Computed values

Crystal, Space group, Method, Hole effective mass mh* harmonically averaged over directions [m_0]
CdSn2MgO4, P4mm, optB88-vdW, 1.151